Computed values

formula & symmetry & method & remark & highest zone-center phonon frequency [cm⁻¹] \\
\hline
GaAlN2 & R3m & PBEsol+D3(BJ) & without LO-TO splitting & 728 \\